DFT results

Crystal & Symmetry & System & Functional & Remark & Result \\
\hline
gaseous PbOCl⁻ & - & singlet, anion of: chlorooxolead & ωB97X-D3(BJ) & - & Hirshfeld charge on Pb 0.17 e; Hirshfeld charge on O -0.65 e; Hirshfeld charge on Cl -0.52 e \\
the gas-phase dissociation (SiCl3)2O⁻ → SiCl3O + SiCl3⁻ & - & parent molecule: hexachlorodisiloxane & ωB97M-V//ωB97X-D3(BJ) & not checked against measurements & reaction energy for dissociation at 0 K 3.65 eV \\
adlayer of IrCp on Ir(211) & - & A = 1.09 nm² & r²SCAN+rVV10//rev-vdW-DF2 & not checked against measurements; at best metastable in rev-vdW-DF2; a forced packing, past saturation & E_f per adsorbate at 4.6 nm⁻² (average, referenced to Ir(s), CH4(g) and H2(g)) 5.84 eV \\
bare Si(100), with buckled dimers (p(2×2)) & - & band of the umbrella of CH3 bonded to N (mixed with the antisymmetric deformation of CH3 bonded to Si; 2 modes per cell) at the reacting site after the step SiMe3(NMe2) → SiMe3* + NMe2*, 1.2 nm² cell & rev-vdW-DF2 & not checked against measurements; the product may have lower forms & infrared intensity I⊥ (per cell, field perpendicular to the surface plane) 2.8 km/mol \\
RuTi & Pm-3m, cubic & copper diffusion via vacancies, occupying the Ru lattice site, associated with a missing Ru atom & PBEsol on r²SCAN geometries & not checked against measurements & binding energy of the solute–vacancy pair (positive values mean binding) 0.04 eV \\
bare TiSi2(001) in the C54 phase & - & reaction Hf(NO3)4 → HfN3O10* + NO2* (in which further bonds part too), A = 1.57 nm², P = 10 Pa & transition-state theory on r²SCAN+rVV10 & this method missed its lab check on sticking probabilities; a lower, reacted state exists; an upper limit; no saddle was found; the slab has a lower form & log10 γ (γ = reaction probability per collision) at 250 °C 0.0 \\
Sr2Rh & Fm-3m & r2SCAN structure & HSE06 + Boltzmann transport with a constant mean free path & the same calculation in r2SCAN missed its lab check; the lattice has imaginary phonons at 295 K in one or more functionals & ordinary low-field Hall coefficient RH at 295 K (negative for electrons) -0.820 ×10⁻¹⁰ m³/C \\
AlN:P (wurtzite, 2.08% of anion sites substituted) & - & Al48PN47 supercell, zero stress & r²SCAN+rVV10 & - & vL along c at constant D 11.10 km/s \\
SnF4 (001) surface & - & reaction Sn* + 4 F* + H(Me2amd)(g) → Sn vacancy + SnF3(Me2amd)(g) + HF(g) (Me2amd = N,N'-dimethylacetamidinate) at a top Sn atom (originally bonded to 6 F), cell area 1.65 nm² & RPBE//r²SCAN+rVV10 & r2SCAN+rVV10 missed its lab check on which materials etch & overall energy of reaction per atom etched 1.06 eV \\
a-In–Ga–Zn–O with cation ratio In:Ga:Zn = 3:1:1 & - & In atom (bonded to 6 O; 3.58 Å from the defect) at an O vacancy (charge +2; the missing O was bonded to 4 In; nearest metals In at 2.3 Å, In at 2.4 Å, In at 2.5 Å, In at 2.6 Å and In at 3.6 Å) & r2SCAN meta-GGA & such values missed their lab check, which had only other elements; a learned potential made the glass; the sign means little, as η is near 1 & ¹¹⁵In nuclear quadrupole coupling constant (C_Q) -126 MHz; asymmetry parameter η of the electric field gradient tensor 0.95 \\
Se-site P in free-standing GaSe single layer & - & - & HSE06 hybrid DFT & such sites, shapes and spins missed their lab check & N_↑ − N_↓ (q = -1) 0.0 μ_B; shortest P–Ga bond length, charge state -1 2.33 angstrom; QB(P) at q = -1 -0.83 e \\
a-HfO2 with an OH site density of 6.7 sites/nm² & - & reaction C2H5O* + H* → EtOH at a full inhibitor layer of ethanol (bound by EtOH + OH* → C2H5O* + H2O; 5.9 per nm²), supercell area of 1.19 nm² & transition-state theory on r²SCAN+rVV10 & this method missed its lab check on layers' densities and losses; one patch of a glass that a learned potential made & lg(k_des/s⁻¹) for gaseous product desorption, T = 250 °C 9.4 \\
baddeleyite (ZrO2) & - & interstitial aluminum diffusion, path: the lowest for long-range travel within one plane, charge +3 & r2SCAN meta-GGA & not checked against measurements & lowest principal component of the activation elastic dipole tensor, transition state minus the orientation average of the ground state (positive if the crystal expands) -14.7 eV; ΔP2 (ΔP1 ≤ ΔP2 ≤ ΔP3), principal values of the saddle-point elastic dipole minus the orientation-averaged ground-state dipole, positive = expansive 7.6 eV; ΔP_max, largest principal elastic dipole of the transition state after subtracting the orientation-averaged ground-state dipole (positive for dilatation of the crystal) 16.9 eV \\
a-In–Ga–Zn–O with cation ratio In:Ga:Zn = 2:1:1 & - & O atom (bonded to 2 In, 1 Ga and 1 Zn at 1.89 to 2.35 Å), quenched, defect-free, sample ID 6 & r²SCAN with semicore states & such values missed their lab check; a learned potential made the glass & ¹⁷O NMR quadrupolar coupling parameter C_Q -2.90 MHz \\
La3Pd4Ge4 & Immm, orthorhombic & r2SCAN-relaxed structure, a < b < c & DFT (PBEsol) & - & (ρ₀λ)_a, constant mean free path 12.0 ×10⁻¹⁶ Ω m²; (ρ₀λ)_b, constant mean free path 18.1 ×10⁻¹⁶ Ω m²; product of bulk resistivity and electron mean free path for current along c, with constant mean free path 25.9 ×10⁻¹⁶ Ω m²; ratio λ/⟨σ⟩ of mean free path to direction-averaged conductivity (constant λ) 16.9 ×10⁻¹⁶ Ω m² \\
GaP & F-43m, cubic & slip by 1/2[1-10] on the (111) plane, shuffle set & HSE06 on r²SCAN geometries & not checked against measurements & unstable SFE with both in-plane and out-of-plane relaxation 1466 mJ/m² \\
gaseous CH2tBu & - & name: neopentyl radical & ωB97X-D3(BJ) & - & shortest bond distance r(C–C) 1.503 angstrom; length of the longest carbon–carbon bond 1.547 angstrom; shortest carbon–hydrogen bond length 1.095 angstrom; largest carbon–hydrogen bond length 1.103 angstrom \\
reaction Co(iPr-amd)* + H* → Co* + HiPr-amd* on Co/Si-terminated CoSi(100) & - & HiPr-amd: N,N'-diisopropylacetamidine, iPr-amd: N,N'-diisopropylacetamidinate & r²SCAN+rVV10//rev-vdW-DF2 & the same calculation in rev-vdW-DF2 missed its lab check; the energy of spin polarization is rev-vdW-DF2's; may be too high, as its change with spin is borrowed; only an estimate, as no saddle converged; the slab's lower magnetic state isn't used & ΔE‡ from the separately adsorbed reactants 2.21 eV \\
YAG (Y3Al5O12) & - & substitutional phosphorus impurity at the aluminum site, Wyckoff position 24d, coordinated by 4 O at an average distance of 1.77 Å & HSE06 hybrid DFT & the host's gap may be too narrow & ε(0/2+) − Ev 5.18 eV; Ec − ε(0/2+) 1.11 eV \\
sinoite (Si2ON2) & - & substitutional cobalt impurity at the silicon site & HSE06 hybrid DFT & - & d_min(Co–O), q = -2 1.86 angstrom; Co dopant offset from the lattice site at q = -2 0.13 angstrom \\
α-AlF3 & R-3c & interstitial H & r²SCAN with HSE06 band edges & such peaks were too low in GaN & emission peak energy for radiative hole capture in charge state 0 1.84 eV \\
α-quartz SiO2 & P3221 & C on O's site next to Sn on Si's site, charge +1, spin 1/2, about C1 symmetry, nucleus: Sn with 2 O at 1.97 to 2.30 Å, part of the defect, 3.03 Å from the atom with the most spin & r²SCAN on HSE06 geometries & this charge is never the stable one & Voronoi spin population of the atom 0.024 electrons \\
elementary step Al(C2H5)3Cl* + Rh(CO)2* → Al(C2H5)2Cl* + Rh(C2H5)(CO)2* on Al/Rh-terminated RhAl(110) & - & - & harmonic transition-state theory on RPBE//rev-vdW-DF2 & only an estimate, as no saddle converged & log10(kf/s⁻¹) at 200 °C, per site at unit coverages 6.9; log10(kf/s⁻¹) at 300 °C, per site at unit coverages 7.9; log10(kf/s⁻¹) at 400 °C, per site at unit coverages 8.6; 300 °C reverse rate constant per site at unit coverages, log10(k/s⁻¹) 5.6 \\
ZnO & - & substitutional manganese impurity at the zinc site, charge +2, spin 3/2, about Cs symmetry, nucleus: Zn with 4 O at 1.93 to 2.15 Å, 3.27 Å from the atom with the most spin & PBEsol on HSE06 geometries & - & CQ(⁶⁷Zn) 30.6 MHz; Voronoi spin population of the atom 0.004 electrons \\